Computed values

Q: What does r²SCAN give for HgP2 [Pna21] (remark: doubtful)?
A: The electron effective mass is 0.24 mₑ.

Task: estimate the MS2 result for Nb4Co3IrPb4 [P-43m].
Answer: electron effective mass 0.99 mₑ

Task: estimate the r²SCAN result for CsHgBrCl2 [P21/m].
Answer: electron effective mass 0.57 mₑ

Q: What does r²SCAN give for CsYSnCl6 [P312] (remark: doubtful)?
A: The electron effective mass is 2.33 mₑ.

Q: What does LDA give for CuV2F12 [P-1] (remark: doubtful)?
A: The electron effective mass is 7.47 mₑ.

Task: estimate the vdW-DF result for RbKLiAs [P21/m].
Answer: electron effective mass 0.17 mₑ

Task: estimate the vdW-DF2 result for ordered Na2AlScTe1.5Se2.5 [Cm, #8].
Answer: electron effective mass 0.36 mₑ

Task: estimate the r2SCAN+D3(BJ)-ATM result for rubidium aluminate [I-42d, #122].
Answer: electron effective mass 0.39 mₑ

Task: estimate the r2SCAN+D3(BJ)+SOC result for Ga2BAs2Sb [Imm2, #44].
Answer: electron effective mass 0.18 mₑ

Q: What does r2SCAN+D3(BJ) give for a 2D sheet of sodium hexachlorozirconate(IV) [R-3, #148] (2 layers) (remark: doubtful: the result may have an error that comes from the set-up or the analysis)?
A: The electron effective mass is 2.78 mₑ.

Q: What does GGA-PBEsol give for Ba3Sr3ZrO8 [C2/m, #12]?
A: The electron effective mass is 0.63 mₑ.

Q: What does r2SCAN+rVV10 give for SiBiTe3 [P-31m]?
A: The electron effective mass is 0.25 mₑ.